[DFT-HSE06] OH substituting for Se in freestanding monolayer 2H-WSe₂ (remark: a charge is only barely stable): ground-state charge for electron chemical potential at midgap = 1 e, most positive stable charge state = 1 e, lowest stable charge state = -1 e
[LAK on r2SCAN geometries] Ga-Zn-O in the amorphous phase (Ga:Zn at. ratio 1:1), Zn atom (bonded to 4 O; 3.82 Å from the defect) at an O vacancy holding one H (charge -1; as H on metal; the missing O was bonded to 2 Ga and 2 Zn; nearest metals Ga at 1.3 Å, Zn at 1.8 Å, Zn at 2.1 Å, Zn at 3.2 Å and Zn at 3.4 Å) (remark: such values missed their lab check; a learned potential made the glass; metals trap two of the electrons, and in HSE06 such forms are almost never as stable as charge +1; the sign means little, as η is near 1): C_Q(⁶⁷Zn) = 11.4 MHz